Computed values

ZrO2:Al,Ta (3.12 and 3.12 cat%, respectively) in the monoclinic P21/c phase, stress-free, one quasi-random Zr30AlTaO64 cell / PBEsol (remark: not checked against measurements) / energy difference from the polar Pca2_1 phase, E − E(Pca2_1): -54.4 meV per formula unit
SiH3Cl_ads → SiH2Cl_ads + H_ads on silicon-terminated CoSi2(111) / harmonic transition-state theory on RPBE//rev-vdW-DF2 (remark: DFT didn't follow the whole path) / log10 of the site-normalized backward rate constant in s⁻¹ at unit coverages, 300 °C: 3.3 / log10 of the reactive sticking coefficient at 300 °C: -7.1